Calculations on C on W's site in 2H-WSe2 [P63/mmc] with hybrid DFT (HSE06) yield a d_min(C–Se), q = -2 of 1.96 Å and a C displacement from the ideal lattice site, charge state -2 of 1.52 Å.